Simulation summary

When an O atom (neighbours Ga at 1.91 Å (which has 3 O), Zn at 1.95 Å (3 O), Zn at 2.06 Å (4 O), Zn at 2.14 Å (4 O); 2.7 Å from the defect) at an O vacancy (charge +1; the missing O was bonded to 2 Ga and 3 Zn; nearest metals Ga at 1.6 Å, Zn at 2.3 Å, Zn at 2.4 Å, Ga at 2.4 Å and Zn at 2.4 Å) in reduced-density amorphous InGaZnO4 (ρ = 5.53 g cm⁻³) is calculated with HSE06 on r2SCAN geometries (remark: not checked against measurements; a learned potential made the glass; this form is never the stable one in HSE06), the ¹⁷O Fermi contact term is -92.0 MHz, the principal value of A(¹⁷O) with the smallest magnitude is -78.0 MHz, the ¹⁷O hyperfine tensor eigenvalue of second-largest magnitude is -78.0 MHz and the ¹⁷O hyperfine principal value (largest in magnitude) is -119 MHz.